Computed values

Calculations on an As-on-Se substitution (next to 3 Ti) in trigonal ordered Zr0.5Ti0.5SSe (P3m1) (12.5% As) with PBE+D3(BJ) yield a lattice parameter a of 3.559 Å, a c-axis lattice parameter of 11.44 Å, an average nearest-neighbor distance at the 3-coordinate dopant site of 2.609 Å and a ΔV_atom/V_atom of -1.468 %.
With GGA-PBEsol, we obtain for Ga substituting for Sn in SnGe (R-3m) (1 in 14) a lattice parameter a of 4.293 Å, a c-axis lattice parameter of 21.11 Å, an average nearest-neighbor distance at the 4-coordinate dopant site of 2.529 Å and a ΔV_atom/V_atom of -1.567 %.
Calculations on Si substituting for P in In2PAs (R-3m) (1 in 7) with GGA-PBE yield a lattice parameter a of 3.983 Å, a c-axis lattice parameter of 19.77 Å, an average nearest-neighbor distance at the 6-coordinate dopant site of 2.828 Å and a ΔV_atom/V_atom of 0.553 %.
Calculations on an In-on-Cd substitution in orthorhombic ordered Cd0.25Mg0.75O (Amm2) (1 in 4) with GGA-PBEsol yield a lattice parameter a of 3.336 Å, a b-axis length of 7.915 Å, a c-axis lattice parameter of 8.215 Å, an average nearest-neighbor distance at the 4-coordinate dopant site of 2.089 Å and a ΔV_atom/V_atom of 0.353 %.
With r²SCAN, we obtain for a F-on-C substitution (site 3 of 3) in triclinic Ti4Hf2C3N3 (P1) (1 in 6) a lattice parameter a of 3.129 Å, a b-axis length of 5.415 Å, a c-axis lattice parameter of 8.193 Å, an average nearest-neighbor distance at the 6-coordinate dopant site of 2.330 Å and a ΔV_atom/V_atom of 1.001 %.
Calculations on V substituting for Sn in Cu2ZnSnS4 (I-4) (1 in 4) with r²SCAN yield a lattice parameter a of 5.377 Å, a c-axis lattice parameter of 10.77 Å, an average nearest-neighbor distance at the 4-coordinate dopant site of 2.279 Å and a ΔV_atom/V_atom of -1.790 %.
Calculations on trigonal Pb3SSeTe (P3m1) with DFT-LDA yield a lattice parameter a of 4.297 Å, a c-axis lattice parameter of 10.52 Å, a crystal density of 8.489 g/cc, a mean NN distance of 2.995 Å and a closest atom–atom distance of 2.932 Å.
Calculations on a film with its surfaces parallel to the (110) planes of TaC (tantalum carbide) (about 8 Å thick) with GGA-PBEsol yield a lattice parameter a of 3.389 Å, a b-axis length of 4.793 Å, a mean NN distance of 2.033 Å and a thickness t measured between outermost atomic centres of 6.908 Å.